First-principles data

[r2SCAN] GaP (F-43m), Mn migration by the interstitial mechanism, zinc-blende, charge 0, unpaired electrons: 3: E_m (3D) = 0.60 eV